DFT results

α-cristobalite SiO2(101) with 4.9 single Si-OH groups per nm², reaction O-Hf(NEtMe)3* + glycol → O-Hf(NEtMe)2(OCH2CH2OH)* + HNEtMe (co-reactant's ligand exchange; following O-H* + Hf(NEtMe)4 → O-Hf(NEtMe)3* + HNEtMe; the grafted Hf is bonded to one O and one OH of the surface), 1.63 nm² supercell
functional: RPBE//r2SCAN+rVV10
remark: not checked against measurements
E_ads before reaction (negative = bound): 0.04 eV
reaction energy from separated reactants to separated products: -0.95 eV
reaction energy ΔE, separated reactants → separated products, at the most favorable site found: -1.40 eV
E_rxn with the gaseous product still adsorbed, relative to the separated reactants: -1.08 eV
desorption energy E_des (gaseous product): 0.13 eV

clean Si0.5Ge0.5(001)-(2×1) surface, pseudomorphically strained to Si (−2.0% strain), reaction BH3(g) → BH2* + H* (dissociative adsorption) at the two atoms of one dimer (bare Ge and bare Ge), 2.36 nm² supercell
functional: r2SCAN+rVV10
remark: not checked against measurements; one random arrangement of the alloy
E_ads before reaction (negative = bound): -1.46 eV
E_rxn (product vs. separated reactants): -1.43 eV

adsorbate-free AlN(10-10), reaction GaCl3(g) → GaCl2* + Cl* (dissociative adsorption; GaCl2 goes to the N atom and Cl to the Al atom) at two bonded surface atoms (bare Al and bare N), 1.23 nm² supercell
functional: ωB97M-V//r2SCAN+rVV10
remark: not checked against measurements
E_ads before reaction (negative = bound): -4.01 eV
E_rxn (product vs. separated reactants): -4.17 eV

(2×1) Si(100) with H on every dimer atom, one each, etch step (*Si)2(*SiH)SiH + HF(g) → (*Si)(*SiH)SiHF + *SiH (HF breaking the Si-Si back bond), 1.18 nm² supercell
functional: ωB97M-V//r2SCAN+rVV10
remark: not checked against measurements
E_ads before reaction (negative = bound): -0.21 eV
product energy with respect to the separated reactants: -0.53 eV

bare Ir(111) facet, reaction AlCl3 → AlCl2* + Cl* (dissociative adsorption), 1.02 nm² supercell
functional: r2SCAN+rVV10
remark: not checked against measurements
E_ads before reaction (negative = bound): -2.27 eV
E_rxn (product vs. separated reactants): -2.05 eV
energy of the product at the best site found, relative to the separated reactants: -2.26 eV

otherwise H-passivated Ge(001)-2×1 surface, reaction Si2H6(g) → SiH3* + SiH3* (dissociative adsorption) at the two atoms of one dimer (bare Ge and bare Ge), 2.56 nm² supercell
functional: HSE06-D3(BJ)//r2SCAN+rVV10 with a ωB97M-V cluster correction
remark: not checked against measurements
E_ads before reaction (negative = bound): -0.53 eV
E_rxn (product vs. separated reactants): -2.27 eV

β-Si3N4(0001) with 6.0 NH2 and 6.0 NH per nm², reaction N-H* + Zr(NMe2)4 → N-Zr(NMe2)3* + HNMe2 (first ligand exchange), 1.50 nm² cell
functional: r2SCAN+rVV10
remark: not checked against measurements
E_ads before reaction (negative = bound): -0.94 eV
reaction energy from separated reactants to separated products: -0.67 eV
E_rxn with the gaseous product still adsorbed, relative to the separated reactants: -0.80 eV
desorption energy E_des (gaseous product): 0.13 eV

m-ZrO2(-111) fluorinated to 18.0 F per nm², ligand transfer F* + SiHCl(CH3)2 → Cl* + SiHF(CH3)2, which hands Cl to a top Zr atom (originally bonded to 5 F and 3 O), 1.33 nm² supercell
functional: HSE06-D3(BJ)//r2SCAN+rVV10
remark: not checked against measurements; the starting site has a lower form; the surface is metastable, as it has a lower form
E_ads before reaction (negative = bound): -0.78 eV
energy change from the separated reactants to the products as adsorbed, desorption not included: 0.26 eV

bare amorphous InGaZnO4, etch step SF4(g) → F (on 1 Ga) + SF3 (on 1 O) (SF4 breaking its S-F bond), 1.16 nm² cell
functional: r2SCAN+rVV10
remark: not checked against measurements; one patch of a glass that a learned potential made
adsorption energy E_ads before reaction (negative = exothermic): -0.66 eV
energy of reaction (infinitely separated reactants to product): -1.68 eV

(100)-oriented MgO with a clean surface, ligand transfer O* + NbF5 → O-NbF4* + F*, which hands F to a top Mg atom (originally bonded to 5 O), 1.41 nm² supercell
functional: RPBE//r2SCAN+rVV10
remark: not checked against measurements
E_ads before reaction (negative = bound): -1.54 eV
product energy with respect to the separated reactants: 0.57 eV

bilayer-stepped 4H-SiC(000-1):H surface, reaction NH2(g) + H* → NH3(g) (abstraction by a radical) at a surface Si atom at a step's edge, 2.62 nm² supercell
functional: r2SCAN+rVV10
remark: not checked against measurements
E_ads before reaction (negative = bound): -0.22 eV
reaction energy from separated reactants to separated products: -0.92 eV
E_rxn with the gaseous product still adsorbed, relative to the separated reactants: -1.16 eV
desorption energy E_des (gaseous product): 0.24 eV

(10-10) face of GaN with no preadsorbed species, etch step PF3(g) → F (on 1 Ga) + PF2 (on 1 Ga and 1 N) (PF3 breaking its P-F bond), cell area 0.99 nm²
functional: rev-vdW-DF2//r2SCAN+rVV10
remark: not checked against measurements; the path starts from an adduct
adsorption energy E_ads before reaction (negative = exothermic): -0.49 eV

clean β-Ga2O3(010) surface, ligand transfer O* + PCl3 → O-PCl2* + Cl*, which hands Cl to a top Ga atom (originally bonded to 3 O), 1.37 nm² supercell
functional: r2SCAN+rVV10
remark: not checked against measurements; the surface is metastable, as it has a lower form
E_ads before reaction (negative = bound): -1.34 eV
product energy with respect to the separated reactants: -3.48 eV

clean GaN:Al (10-10) (one Al on the closest like outermost-layer site not bonded to the site of interest), reaction NH3(g) → NH2* + H* (dissociative adsorption; NH2 goes to the Ga atom and H to the N atom) at two bonded surface atoms (bare Ga and bare N), 1.32 nm² supercell
functional: RPBE//r2SCAN+rVV10
remark: not checked against measurements; the adsorbed state is at another site
E_ads before reaction (negative = bound): -1.41 eV

clean mixed-dimer InP(001)-(2×4) surface, reaction Zn(CH3)2(g) → ZnCH3* + CH3* (dissociative adsorption; ZnCH3 goes to the P atom and CH3 to the In atom) at the two atoms of one dimer (bare In and bare P), 2.77 nm² supercell
functional: rev-vdW-DF2//r2SCAN+rVV10
remark: not checked against measurements
E_ads before reaction (negative = bound): -0.41 eV
E_rxn (product vs. separated reactants): -0.97 eV

bare Mo(110), reaction N2H4 → NH2* + NH2* (dissociative adsorption), 1.12 nm² cell
functional: rev-vdW-DF2//r2SCAN+rVV10
remark: not checked against measurements
E_ads before reaction (negative = bound): -1.74 eV
E_rxn (product vs. separated reactants): -4.34 eV
energy of the product at the best site found, relative to the separated reactants: -4.39 eV

bare (111) facet of bixbyite-structured Y2O3, ligand transfer O* + SOCl2 → O-SOCl* + Cl*, which hands Cl to a top Y atom (originally bonded to 5 O), 1.94 nm² supercell
functional: ωB97M-V//r2SCAN+rVV10
remark: not checked against measurements
E_ads before reaction (negative = bound): -1.23 eV
product energy with respect to the separated reactants: -2.14 eV

hydroxylated α-Al2O3(0001) with 15.3 bridging OH/nm², reaction O-H* + SiMe3(NEt2) → O-SiMe3* + HNEt2 (first ligand exchange), 1.37 nm² supercell
functional: HSE06-D3(BJ)//r2SCAN+rVV10
remark: not checked against measurements
E_ads before reaction (negative = bound): -0.90 eV
reaction energy from separated reactants to separated products: -0.68 eV
reaction energy ΔE, separated reactants → separated products, at the most favorable site found: -0.75 eV
E_rxn with the gaseous product still adsorbed, relative to the separated reactants: -1.20 eV
desorption energy E_des (gaseous product): 0.52 eV

uncovered amorphous HfO2 surface, etch step HCl(g) → Cl (on 1 Hf) + H (on 1 O) (HCl splitting its H-Cl bond, starting over Hf and O), 1.19 nm² supercell
functional: ωB97M-V//r2SCAN+rVV10
remark: not checked against measurements; one patch of a glass that a learned potential made
E_ads before reaction (negative = bound): -0.39 eV
product energy with respect to the separated reactants: -2.25 eV

β-ZrF4(100), ligand transfer F* + Hacac → acac* + HF, which hands acac to a top Zr atom (originally bonded to 6 F), 1.54 nm² cell
functional: rev-vdW-DF2//r2SCAN+rVV10
remark: not checked against measurements
E_ads before reaction (negative = bound): -1.56 eV
reaction energy from the separated reactants to the separated products: -0.77 eV
energy change from the separated reactants to the products as adsorbed, desorption not included: -1.13 eV
desorption energy of the product molecule: 0.36 eV
reaction energy with the surface in its lowest-energy configuration found, separated reactants to separated products: -0.87 eV

otherwise H-passivated Ge(001)-2×1 surface, reaction Si2H6(g) → SiH3* + SiH3* (dissociative adsorption; SiH3 goes to the Ge atom and SiH3 to the Sn atom) at the two atoms of one dimer (bare Ge and bare Sn), 2.56 nm² supercell
functional: rev-vdW-DF2//r2SCAN+rVV10
remark: not checked against measurements
E_ads before reaction (negative = bound): -0.40 eV
E_rxn (product vs. separated reactants): -1.42 eV